Computed values

Hf3N6ScZr2 (No. 12) / DFT-r2SCAN / CIE 1976 lightness: 95 / CIELAB a*: -4 / colour coordinate b*: 14 / CIELAB chroma C*: 15
Al4CaW2 (No. 139) / DFT-r2SCAN / CIE 1976 lightness: 73 / CIELAB a*: -1 / colour coordinate b*: 3 / CIELAB chroma C*: 3
PSSb2Y4 (No. 10) / r2SCAN+rVV10 / CIE 1976 lightness: 63 / CIELAB a*: 2 / colour coordinate b*: -3 / CIELAB chroma C*: 4
MgPdSn (Pnma) / DFT-r2SCAN / CIE 1976 lightness: 81 / CIELAB a*: 5 / colour coordinate b*: 11 / CIELAB chroma C*: 12
Al5Ga4Zn (No. 47) / DFT-r2SCAN / CIE 1976 lightness: 97 / CIELAB a*: 0.00 / colour coordinate b*: 0.00 / CIELAB chroma C*: 0.00
InLaYZn (No. 216) / DFT-r2SCAN / CIE 1976 lightness: 80 / CIELAB a*: 0.00 / colour coordinate b*: -1 / CIELAB chroma C*: 1
As2BaCu2La (No. 164) / DFT-r2SCAN / CIE 1976 lightness: 72 / CIELAB a*: 2 / colour coordinate b*: 7 / CIELAB chroma C*: 8
Mg2Pd3Ti (No. 123) / DFT-r2SCAN / CIE 1976 lightness: 80 / CIELAB a*: -3 / colour coordinate b*: 10 / CIELAB chroma C*: 10
Ir4ScTi3 (No. 123) / DFT-r2SCAN / CIE 1976 lightness: 79 / CIELAB a*: 0.00 / colour coordinate b*: 1 / CIELAB chroma C*: 1
Ag6Ga12In (No. 166) / DFT-r2SCAN / CIE 1976 lightness: 92 / CIELAB a*: -1 / colour coordinate b*: 1 / CIELAB chroma C*: 1
Sc2ZnZr2 (No. 139) / DFT-r2SCAN / CIE 1976 lightness: 76 / CIELAB a*: 8 / colour coordinate b*: 1 / CIELAB chroma C*: 8
LaPd4S2 (No. 136) / DFT-r2SCAN / CIE 1976 lightness: 75 / CIELAB a*: 2 / colour coordinate b*: 4 / CIELAB chroma C*: 5